## P6_3mc GaN with a substitutional Sc_Ga concentration of 6.1×10²⁰ cm⁻³ (1.39% of Ga sites), regularly spaced neutral dopants, constrained to the pristine r2SCAN cell, no SO coupling
TASK on r²SCAN geometries results
remark: not checked against measurements
mean E − E$_{VBM}$ of the Sc d level in the CB: 5.41 eV
Sc d-band minimum in the conduction band (relative to E$_V$): 5.18 eV
upper edge of the Sc d level in the conduction band relative to the VBM: 6.01 eV
Sc d-level occupancy (level in the CB): 0.0 %
proportion of the scandium d level in the conduction band residing on scandium: 51 %